formula  case  theory  remark  S (q = -1, from the q = -2 geometry)  effective mode energy in charge state -1, one-dimensional -1/-2 configuration coordinate [meV]  S (q = -2, from the q = -1 geometry)  effective mode energy in charge state -2, one-dimensional -1/-2 configuration coordinate [meV]
β-gallium sesquioxide  nearest-neighbor V(O)–Li(Ga) pair, on the O site with 3 Ga neighbours at a mean 1.91 Å and the Ga site with 6 O neighbours at a mean 2.00 Å, net spin 1 μB at charge -1 and 0 μB at charge -2, in a metastable form at charge -2  DD-r²SCAN  one charge is never the lowest (negative U); one vibration describes it poorly; such values missed their lab check  71  26  51  23